crystal & symmetry & system & theory & remark & result \\
\hline
monoclinic Al$_6$Cu$_3$Pt & Pm, no. 6 & +2% strain applied along the [001] axis & PBEsol & - & a-axis length 5.003 Å; b-axis length 4.115 Å; cell parameter along the c axis 7.310 Å; theoretical density 6.041 g/cm^3; average nearest-neighbor distance 2.467 Å; min. Pt–1NN distance 2.473 Å \\
GaVC2 & P63mc & - & PBEsol & doubtful & a-axis length 3.260 Å; cell parameter along the c axis 10.35 Å \\